DFT results

- Al₃P₂As (Imm2): revPBE directionally averaged hole effective mass (harmonic mean) 0.323 mₑ